DFT results

PBEsol, from the optical spectrum run on Na2AlO2 in R-3m, wavelength: 633, thickness: 10 finished: plasma energy of the free electrons = 3.59 eV